According to r2SCAN, Ti3Pd4 in I4/mmm has a density of 8.68 g/cm³, an energy above competing phases of 21 meV/atom, a cohesive energy of 4.93 eV/atom and a states at Fermi level of 0.67 per eV per atom.
According to r²SCAN+D4, HfS<sub>3</sub> (hafnium trisulphide) in P2<sub>1</sub>/m has a density of 5.52 g/cm³ and an energy above competing phases of -32 meV/atom. In the lab, it shows a density of 5.7 g/cm³.
At the r2SCAN level, MgCd<sub>3</sub>Te<sub>4</sub> in Amm2 shows a density of 5.19 g/cm³, an energy above competing phases of 2 meV/atom and a cohesive energy of 2.44 eV/atom.
According to r²SCAN+rVV10, Ti<sub>2</sub>MoIr in Fm-3m has a density of 10.68 g/cm³, an energy above competing phases of -32 meV/atom, a cohesive energy of 6.53 eV/atom and a states at Fermi level of 0.93 per eV per atom.
At the r²SCAN+rVV10 level, CuHg2GaTe4 in Pmn21 shows a density of 7.08 g/cm³, an energy above competing phases of 15 meV/atom and a cohesive energy of 2.54 eV/atom.
According to r2SCAN, Ir<sub>2</sub>BeSi in Fm-3m has a density of 14.80 g/cm³, a cohesive energy of 6.36 eV/atom and a states at Fermi level of 0.267 per eV per atom.
According to r²SCAN+rVV10, rock-salt europium monotelluride in Fm-3m has a density of 6.74 g/cm³, an energy above competing phases of -424 meV/atom, a cohesive energy of 4.42 eV/atom and a states at Fermi level of 0.20 per eV per atom. As measured, it has a density of 6.48 g/cm³.
According to PBEsol, La<sub>17</sub>Sc<sub>6</sub>SbO<sub>36</sub> in P1 has a density of 5.73 g/cm³ and an energy above competing phases of 58 meV/atom.